Computed values

* Ta3VPd4 (I4mm): PET-OMat-S (machine-learned potential) heat of formation -0.32 eV/atom
* (110)-oriented NbRu$_{5}$Al$_{4}$ surface (P4/mmm), 8.6 Å thick layer: HSE06 electron work function 4.69 eV
* TiCuGeSi (P4/nmm): PBEsol (remark: without LO-TO splitting) ω$_{max}$(Γ) 319 cm^-1
* Zr$_{4}$GaSnC$_{2}$ (P-6m2): PET-OMAD-S (machine-learned potential) softest optical mode frequency at q = 0 (negative if unstable) 65.46 cm^-1
* MgLa$_{2}$Al (Fm-3m): r2SCAN heat of formation -0.28 eV/atom
* V3W3Cr2 (Immm), (010) surface, 4.3 Å film: HSE06 electron work function 4.72 eV
* Y$_{3}$Ir (Pnma): LDA DOS near E$_{F}$ (about ±0.4 eV) 1.049 states/eV per atom
* (110)-oriented Mg$_{2}$Cr$_{2}$O$_{7}$ surface (C2/m), 9.9 Å thick layer: LDA VBM depth below vacuum 5.13 eV
* YGaF$_{6}$ (Fm-3m), neutral missing Ga atom, supercell of 32 atoms: HISS computed width of the largest electronic gap close to E$_{F}$ 7.977 eV, computed E$_{gap}$ (HOMO-LUMO) 0.761 eV, total spin moment per cell 3 μB, highest spin moment of any atom 0.515 μB
* In$_{4}$Ga$_{3}$AlAs$_{8}$ (Pm), neutral missing In atom (site 3 of 4), supercell of 32 atoms: r2SCAN average outward displacement of the defect's nearest neighbors -0.237 Å, maximum displacement of a host atom from its unrelaxed position 0.415 Å
* (11-20)-oriented KYO$_{2}$ surface (P6$_{3}$/mmc), 5.1 Å thick layer: r2SCAN VBM depth below vacuum 3.17 eV
* NiAu$_{2}$Zn$_{2}$ (C2/m): SevenNet-l3i5 (machine-learned potential) Hill-averaged shear modulus G$_{H}$ 14.39 GPa, Hill Young's modulus E$_{H}$ 41.29 GPa, ν$_{H}$ 0.434, aggregate compressional wave velocity V$_{P}$ 3.129 km s⁻¹, transverse wave speed c$_{T}$ in a polycrystalline solid 1.067 km s⁻¹, θ$_{D}$ from elastic constants 145.4 K
* Mg3V2O8 (R-3m), Sn substituting for V, 1 in 4: r2SCAN a-axis length 6.042 Å, length of lattice vector c 13.94 Å, mean dopant–neighbour distance over the 4 closest atoms 1.949 Å, per-atom volume change ΔV/V$_{0}$ 3.217 %
* (001)-oriented PtSbAs surface (P2$_{1}$3), 6.2 Å thick layer: PBEsol VBM depth below vacuum 4.85 eV
* Hf$_{2}$ZrTiSe$_{8}$ (P2), freestanding sheet, 2 monolayers: r²SCAN+D3(BJ) VBM depth below vacuum 5.76 eV
* NaLaNiWO$_{6}$ (P2$_{1}$/m), neutral missing O atom (site 4 of 4), supercell size: 40 atoms, reference: pure elements: r2SCAN (remark: doubtful: it includes the strain energy of another functional's geometry) E$_{f}$ 5.59 eV
* MgHf$_{2}$Ni$_{9}$ (P4/mmm), Hf-site Ti, substituted fraction x = 1/8: MACE-MPA-0 (machine-learned potential) substitutional energy 0.27 eV
* HfSn$_{2}$GeO$_{8}$ (Cm), neutral missing O atom (site 1 of 8), supercell size: 36 atoms, reference: pure elements: r2SCAN E$_{f}$ 4.54 eV
* (10-11)-oriented D019 WIr$_{3}$ surface, 16.1 Å thick layer: HSE06 (remark: doubtful: it includes the strain energy of another functional's geometry) specific surface energy 3.65 J/m^2
* (110)-oriented ScZr$_{4}$Cu surface (P4/mmm), 8.9 Å thick layer: vdW-DF-cx DOS near E$_{F}$ (about ±0.2 eV) 1.421 states/eV per atom
* (11-20)-oriented Mg$_{2}$CdHgTe$_{4}$ surface (P3m1), 11.4 Å thick layer: HISS computed band gap 2.41 eV
* (11-20)-oriented La$_{2}$CoRhO$_{6}$ surface (R-3), 11.2 Å thick layer: PBEsol+DMFT computed band gap 0.84 eV
* CaNbRh2 (P4/mmm), (110) surface, 8.9 Å film: r²SCAN+D3(BJ) DOS near E$_{F}$ (about ±0.2 eV) 0.729 states/eV per atom
* (11-20)-oriented Ga$_{3}$Al$_{2}$P$_{3}$Sb$_{2}$ surface (R3m), 8.1 Å thick layer: LDA VBM depth below vacuum 5.16 eV